First-principles data

| crystal | case | method | remark | valence band edge referenced to the upper vacuum level [eV] | CB edge position vs. top vacuum level [eV] |
|---|---|---|---|---|---|
| a parallel bilayer of CdI2-type ZnBr2 on SnSe2 in AbC BcA stacking | sites lettered from the bottom, anions in capitals, strained to a common lattice | DFT (LDA) | not checked against measurements | -5.861 | -5.282 |